Computed values

Crystal & System & Theory & Remark & (+/-) CTL below the CBM [eV] \\
\hline
O-site Cl dopant in a-InGaZnO4 (3 K/ps quench) & original local environment of the O site: 1 Ga at 1.85 Å, 1 Zn at 1.96 Å, 2 In at 2.16 and 2.38 Å & hybrid DFT (HSE06) & a learned potential made the glass; not checked against measurements; one site in one model & -0.75 \\